Computed values

| Crystal | Symmetry | Case | Theory | Remark | Result | expt. |
|---|---|---|---|---|---|---|
| TiRuO4 | Cmmm | - | SevenNet-l3i5 (machine-learned potential) | - | volume 10.8 Å³/atom | - |
| hcp Fe | P63/mmc | (0001) surface, 3.8 Å film | DFT-r2SCAN | doubtful | work function 5.14 eV | Fe (Im-3m): work function = 4.31 eV (polycrystal) |
| ordered ReW0.5Mo0.5O6 | P4mm, no. 99 | - | MACE-MPA-0 (machine-learned potential) | - | volume 14.0 Å³/atom | - |
| MoWO6 | P4mm | - | DFT-PBEsol | doubtful: the cell and its end members may not have kept one structure | energy of mixing from WO3 and MoO3 in the P4/nmm structure 3.369 meV/atom | - |
| ordered Si0.5Ge2.5N4 | Pm, no. 6 | - | DFT-PBEsol | - | lattice constant a 7.972 Å; lattice constant b 3.054 Å; lattice constant c 7.988 Å | - |
| SrCa | P4/mmm | (110) surface, 8.6 Å film | r2SCAN+D4 | - | work function 2.54 eV | - |
| Pd(110) | - | 11.1 Å slab | DFT-PBE | - | surface energy 1.67 J/m2 | Pd (fcc, Fm-3m): mean surface energy = 2.1 J/m² |
| ordered MgGa0.5Al1.5O4 | R-3m, no. 166 | Co atom occupying an Al lattice site, on 1 of 6 sublattice sites | DFT-r2SCAN | - | lattice constant a 5.740 Å; lattice constant c 14.22 Å; mean distance from the doped site to its 6 nearest neighbours 1.938 Å; change in volume per atom -0.025 % | - |
| beta-Ga2O3 | C2/m | (100) surface, 17.9 Å film | PBE0@PBE | - | calculated band gap 4.71 eV | bulk Ga2O3 (β, C2/m): optical gap = 4.7 eV (single crystal, (100) face, UV transmission) |
| HfZrN2 | P-3m1 | neutral Hf vacancy, 32-atom cell, from the pure elements | PET-OMat-S (machine-learned potential) | - | formation energy 3.93 eV | - |
| Li | Im-3m, no. 229 | neutral native Li interstitial, 54-atom supercell | WC | - | density of states within about 0.4 eV of the Fermi level 0.465 states/eV per atom | - |
| GaSbP6 | R3m, no. 160 | - | DFT-r2SCAN | - | density of states within about 0.2 eV of the Fermi level 0.178 states/eV per atom | - |